[PBEsol] Zn3Si2GeC3S3 (P31m): electron effective mass m* = 0.37 m_e
[r²SCAN] YScIn4N6 (C2/m): electron effective mass m* = 0.13 m_e